Computed values

ThCu2P2 [#164] / r2SCAN / computed lowest direct bandgap including spin-orbit interaction: 0.69 eV
La3Ta2N5Se2 [I4/mmm] / r2SCAN / computed lowest direct bandgap including spin-orbit interaction: 0.33 eV